At the LDA level, NaBiO2 in R-3m shows a harmonic average of the effective mass of holes over crystal directions of 2.563 m0.